Computed values

compound & space group & system & functional & remark & E_vac − E_VBM [eV] \\
\hline
trigonal In3AlSb4 & #156 & (11-20) face, 11.3 Å film & DFT (PBEsol) & - & 4.8 \\
rhombohedral Cd3Hg2Se5 & #160 & (11-20) face, 4.3 Å film & DFT (r2SCAN) & - & 5.8 \\
monoclinic SrMg2I6 & #12 & two-dimensional crystal, 1 layer & rev-vdW-DF2 & - & 6.6 \\
monoclinic MgMnBi2S4Cl2 & #12 & (010) face, 5.7 Å film & hybrid DFT (HSE06) & not the ground state & 5.8 \\